DFT results

r²SCAN run on InZr₄C₂ [R3̄m] finished: mean interband ε2 from 800 to 2500 nm = 25
r²SCAN run on SnTi₄SiC₂ [P6̄m2] finished: mean interband ε2 from 800 to 2500 nm = 26
r²SCAN run on ScMg2Au8 [C2/m] finished: mean interband ε2 from 800 to 2500 nm = 46
r²SCAN run on Ga₂Cr [P4/mmm] finished: mean interband ε2 from 800 to 2500 nm = 9.1
r²SCAN run on Rh₅HfMg₂B₂ [P4/mbm] finished: mean interband ε2 from 800 to 2500 nm = 34
r²SCAN run on Mg3Ni8Sn [R3m] finished: mean interband ε2 from 800 to 2500 nm = 45
r²SCAN run on AuNdAs₂ [Pnma] finished: mean interband ε2 from 800 to 2500 nm = 16
r²SCAN run on MoTiC₂ [R3m] finished: mean interband ε2 from 800 to 2500 nm = 6.9